Simulation summary

According to MS1, tetragonal CeC2 (space group I4/mmm) has a mean Fermi speed of 1.876 10⁵ m/s.
According to GGA-PBEsol, a neutral Te vacancy (5-fold site) in CaLa6Te8 (space group I4/mmm) (30-atom cell, from the pure elements) has an E_form of 4.12 eV.
According to GGA-PBEsol, Pu₂Pd₂In (space group P4/mbm) (remark: not the ground state) has an E_form of -0.57 eV atom⁻¹.
According to r²SCAN, the (110) surface of MgAuSb (space group F-43m) (9.1 Å film) has an electron work function of 4.01 eV.
According to r2SCAN+D3(BJ), a 2D sheet of NbMo₃S₄Se₄ (space group Cm) (layer number N = 1) has an average nearest-neighbor distance ⟨d_NN⟩ of 2.457 angstrom, a thickness between the outermost atoms of 3.314 angstrom, a length of lattice vector a of 3.291 angstrom and a cell length b of 11.40 angstrom.
At the r²SCAN level, N substituting for B in Pt3B2 (space group R-3c) (1 in 16) shows a length of lattice vector a of 5.918 angstrom, a cell length c of 12.18 angstrom, an average of the 7 shortest interatomic distances from the doping site of 2.336 angstrom and a relative variation of the volume per atom of 0.329 %.
At the GGA-PBEsol level, the TaNb₁₀(001) surface (space group C2/m) (14.1 Å thick film) shows a γ_surf of 2.60 J m⁻².
At the r²SCAN level, CrFe4Ir4 (space group I4/mmm) (remark: doubtful) shows a N(E) within ~0.4 eV of E_F of 0.811 states/eV per atom, a spin polarization ratio near the Fermi energy of -13.34 %, a G_H of 91.77 GPa, a VRH Young's modulus of 242.0 GPa, an elastic stiffness constant C11 of 330.3 GPa and an elastic stiffness constant C12 of 185.8 GPa.
At the PET-MAD-S 1.6 (machine-learned potential) level, TiTa2Ru4Al (space group P4/mmm) shows an average volume per atom of 15.0 A^3/atom.
According to HSE, the MgFeIr₂(110) surface (space group Fm3̄m) (4.3 Å thick film) has a N(E) within ~0.2 eV of E_F of 0.515 states/eV per atom, a spin polarization ratio near the Fermi energy of -0.22 % and a maximum local spin moment of 3.489 μ_B.
According to PBEsol+SOC, a Ni(Mg) center in alpha-Mg₂C₃ (with 12.5% nickel) (remark: doubtful: the moment doesn't fit the electron count, so bands are partly filled on this k-mesh) has a calculated largest eigenvalue gap in the neighborhood of the Fermi level of 0.752 eV and a calculated energy gap between occupied and unoccupied states of 0.000 eV.
According to rVV10, NbMoSSe₃ (space group Pmm2) has a N(E) within ~0.4 eV of E_F of 0.539 states/eV per atom.